First-principles data

[MACE-MPA-0 (machine-learned potential)] Ga3NPAs in Cm: formation energy = -0.2 eV/atom
[LDA] tellurium-I, +2% isotropic strain within the (0001) plane: lowest optical phonon at the zone centre (negative if imaginary) = 81.37 cm⁻¹
[PBEsol] CrOBr, sheet, +1.5% biaxial strain in its plane: hole mass (harmonic mean over directions) = 0.544 m_e, largest spin moment on one atom = 2.425 μB, energy relative to the unstrained cell = 5.129 meV/atom, mean in-plane stress, positive in tension = 2.579 N/m
[LAK] SnSiO4 in P2, -4.5% uniaxial strain along [010], other dimensions held: calculated band gap = 3.0 eV
[GFN1-xTB (tight binding)] As1 In2 P1 in P-4m2, +1% isotropic strain within the (100) plane: energy relative to the unstrained cell = 1.564 meV/atom, mean in-plane stress, positive in tension = 0.918 GPa
[PBEsol] Ga4 Ni1 Zn1 in C2/m, -2.25% isotropic strain within the (001) plane: longest distance from Zn to its first shell of neighbours = 2.681 Å, strain normal to the (001) plane = 2.317 %
[PBE] Mn2 Se1 Te1 in P3m1 (remark: not the ground state): density = 4.509 g/cm³, mean distance to the nearest neighbour = 2.612 Å, lattice constant a = 4.351 Å, lattice constant c = 7.107 Å, mean distance from the Mn site to its 4 nearest neighbours = 2.669 Å
[r2SCAN] C3 Mo1 Ta2 in C2/m, uniaxially strained by +0.75% along [001]: volume = 11 Å³/atom